Calculated properties

ZrLaSbO₆ (Pna2₁) | r2SCANh, of the electrons alone, at long wavelengths | optical index n: 2.002 | n_max − n_min: 0.040
Na2LiTiF6 (P21/c) | HSE06, on the structure from r2SCAN+U, of the electrons alone, at long wavelengths | optical index n: 1.431 | n_max − n_min: 0.007